Computed values

DFT-r2SCAN run on amorphous InGaZnO₄ quenched at 3 K/ps, O atom (bonded to 1 In and 2 Ga; 2.62 Å from the defect) at an O vacancy (charge +2; the missing O was bonded to 1 In and 2 Ga; nearest metals Ga at 2.2 Å, In at 2.5 Å, Ga at 2.7 Å, Ga at 3.2 Å and In at 3.7 Å) (remark: not checked against measurements; a learned potential made the glass; includes a lasting rearrangement of the glass; without the cell's charged background, about 0.2 eV higher per unit of positive charge; with the core hole its sign may differ) finished: initial-state O 1s binding-energy shift (relative to its element's mean in the defect-free film) = 0.62 eV, initial-state O 1s binding-energy shift (relative to the same atom without the defect) = 0.49 eV